Computed values

Calculations on a pair made of an O interstitial and a Hf-for-In substitution ($\mathrm{O_{i}}$–$\mathrm{Hf_{In}}$) in bixbyite In$_2$O$_3$ in Ia$\bar{3}$, No. 206 (charge -1, on the In site with 6 O at 2.13 to 2.23 Å, atom: O with 1 Hf at 2.02 Å, 3 In at 2.14 to 2.38 Å and 4 O at 2.46 to 2.58 Å, part of the defect) with PBEsol ΔSCF on r²SCAN geometries (remark: such values missed their lab check) yield an O 1s core-electron binding energy shift (ΔCEBE) relative to the pristine lattice of -1.33 eV. Calculations on the reaction O-H* + SiMe2Cl2 → O-SiMe2Cl* + HCl (SiMe2Cl2 = dichlorodimethylsilane) on amorphous SiO2 with 4.1 OH per nm² (1.45 nm² cell) with HSE06-D3(BJ)//r²SCAN+rVV10 (remark: not checked against measurements; one patch of a glass that a learned potential made; the reference surface relaxed to a lower form; the slab has a lower form) yield a reaction energy from the separated reactants to the adsorbed products of -0.69 eV, a ΔE, separated reactants → separated products of -0.42 eV and a desorption energy of the gaseous by-product of 0.27 eV.